DFT results

DFT-r2SCAN gives ordered In0.25Al0.75P0.25As0.75 in P3m1 a lattice constant a of 4.039 Å and a lattice constant c of 13.34 Å. DFT-r2SCAN gives the point defect Ge_{Ga} (site 2 of 2) in AlGa2B2As5 in R3m (1 of 6 replaced) a lattice constant a of 3.766 Å, a lattice constant c of 46.83 Å, a mean distance from the doped site to its 4 nearest neighbours of 2.433 Å and a change in volume per atom of 0.438 %. DFT-r2SCAN gives the point defect Bi_{Sn} (9-fold site) in Sn4La10O3 in I4/mmm (1 of 8 replaced) a lattice constant a of 5.007 Å, a lattice constant c of 37.30 Å, a mean distance from the doped site to its 9 nearest neighbours of 3.519 Å and a change in volume per atom of 0.086 %. DFT-r2SCAN gives the point defect N_{O} (3-fold site) in SnMn2ZnO6 in R3 (1 of 24 replaced) a lattice constant a of 5.140 Å, a lattice constant c of 13.96 Å, a mean distance from the doped site to its 3 nearest neighbours of 1.981 Å and a change in volume per atom of -0.687 %. DFT-r2SCAN predicts that Y3Cu2In3 in P31m has a lattice constant a of 7.464 Å and a lattice constant c of 3.798 Å. DFT-r2SCAN gives Ge substituting for Sb in Pt4Pd3Sb in C2/m (1 in 4) a lattice constant a of 5.643 Å, a lattice constant b of 5.644 Å, a lattice constant c of 8.297 Å, a mean distance from the doped site to its 12 nearest neighbours of 2.768 Å and a change in volume per atom of -1.077 %. DFT-r2SCAN gives the point defect Hf_{Sc} (site 2 of 2) in ZrPbSc2O6 in R3 (1 of 8 replaced) a lattice constant a of 5.593 Å, a lattice constant c of 14.57 Å, a mean distance from the doped site to its 6 nearest neighbours of 2.103 Å and a change in volume per atom of 0.671 %. DFT-r2SCAN gives Ru substituting for Rh (site 1 of 2) in Rh3Ni2CuAl6 in C2/m (1 in 9) a lattice constant a of 8.345 Å, a lattice constant b of 5.868 Å, a lattice constant c of 6.617 Å, a mean distance from the doped site to its 8 nearest neighbours of 2.542 Å and a change in volume per atom of -0.073 %. DFT-r2SCAN gives the point defect O_{N} (site 1 of 2) in Mn2N in P-31m (1 of 9 replaced) a lattice constant a of 4.887 Å, a lattice constant c of 4.395 Å, a mean distance from the doped site to its 6 nearest neighbours of 2.003 Å and a change in volume per atom of 1.520 %. DFT-r2SCAN gives ordered GeSe0.25Te0.75 in P2/c a lattice constant a of 7.217 Å, a lattice constant b of 8.687 Å, a lattice constant c of 7.234 Å, a density of 5.872 g/cm³, a mean distance to the nearest neighbour of 2.720 Å and a β of the conventional cell of 110.3 °. DFT-r2SCAN predicts that ordered Zr0.375Ti0.625N in R-3m has a lattice constant a of 3.094 Å and a lattice constant c of 60.51 Å. DFT-HSE06 gives Na3InCl6 in R3 a lattice constant a of 6.908 Å and a lattice constant c of 18.47 Å. DFT-r2SCAN gives ordered Si1.5Ge0.5C in P-4m2 a lattice constant a of 3.288 Å and a lattice constant c of 14.65 Å. DFT-r2SCAN predicts that Pt3Ti5 in P63/mcm has a lattice constant a of 7.793 Å and a lattice constant c of 4.963 Å. DFT-HSE06 predicts that HgAg2SiSTe3 in Cm has a lattice constant a of 9.158 Å, a lattice constant b of 8.664 Å, a lattice constant c of 7.445 Å, a density of 5.980 g/cm³, a mean distance to the nearest neighbour of 2.458 Å and a mean distance from Si to its nearest neighbour of 2.078 Å. DFT-r2SCAN gives the point defect Cr_{Al} in FeSi-type AlPt (1 of 16 replaced) a lattice constant a of 4.885 Å, a mean distance from the doped site to its 7 nearest neighbours of 2.665 Å and a change in volume per atom of 0.442 %. DFT-PBEsol gives the point defect In_{Zn} (site 1 of 3) in Zn4PdBa2Ge3 in C222 (1 of 12 replaced) a lattice constant a of 6.325 Å, a lattice constant b of 6.346 Å, a lattice constant c of 10.44 Å, a mean distance from the doped site to its 4 nearest neighbours of 2.739 Å and a change in volume per atom of 1.838 %. DFT-r2SCAN predicts that In6As5Sb in C2 has a lattice constant a of 6.188 Å, a lattice constant b of 18.53 Å and a lattice constant c of 6.187 Å. DFT-r2SCAN gives SnGa2Sr5 in Fmmm a lattice constant a of 12.00 Å, a lattice constant b of 12.00 Å and a lattice constant c of 15.98 Å. DFT-HSE06 gives the point defect Pt_{Ni} in Ni2Sc2O7 in Fd-3m (1 of 8 replaced) a lattice constant a of 9.470 Å, a mean distance from the doped site to its 6 nearest neighbours of 1.955 Å and a change in volume per atom of 1.824 %. DFT-HSE06 predicts that Ni substituting for Ga (4-fold site) in β-Ga2O3 in C2/m (1 in 12) has a lattice constant a of 12.29 Å, a lattice constant b of 3.037 Å, a lattice constant c of 5.808 Å, a mean distance from the doped site to its 4 nearest neighbours of 1.840 Å and a change in volume per atom of -0.103 %. DFT-r2SCAN predicts that MgY2Rh3 in P-3m1 has a lattice constant a of 4.691 Å, a lattice constant c of 11.50 Å, a density of 7.739 g/cm³, a mean distance to the nearest neighbour of 2.810 Å and a shortest distance between two atoms of 2.760 Å. DFT-HSE06 predicts that the point defect Cd_{Zn} in ZnSr2O2I2 in C2/m (1 of 6 replaced) has a lattice constant a of 11.79 Å, a lattice constant b of 4.185 Å, a lattice constant c of 8.533 Å, a mean distance from the doped site to its 2 nearest neighbours of 2.039 Å and a change in volume per atom of 0.497 %. DFT-r2SCAN gives the point defect Pb_{Si} in TaSi2 in P3212 (1 of 18 replaced) a lattice constant a of 4.831 Å, a lattice constant c of 6.621 Å, a mean distance from the doped site to its 14 nearest neighbours of 2.941 Å and a change in volume per atom of 3.275 %.